Mg8Ga (I4/mmm), (001) surface, 8.8 Å thick film; HSE06; work function: 3.6 eV
MgScRhPd, slab model of the (110) surface, ~11 Å thick, outermost Mg replaced by Cd; LDA; density of states within about 0.2 eV of the Fermi level: 0.451 states/eV per atom